DFT results

* Hf2SnS3Se3, 2D form, ε_biax = +3% in plane: PBE electron effective mass 0.43 m_e
* silicon carbide in No. 44: PBE electron effective mass 0.64 m_e [experiment: SiC (phase not stated): electron mass 0.6 m_e (mean value)]